* ordered Cd0.5Hg0.5Se0.25S0.25Te0.5 [Pmm2, no. 25], superlattice, 1/1 stacking: PBEsol enthalpy of formation -0.30 eV per atom
* LiBiTi2O6 [R3, no. 146]: MACE-MPA-0 (machine-learned potential) enthalpy of formation -2.59 eV per atom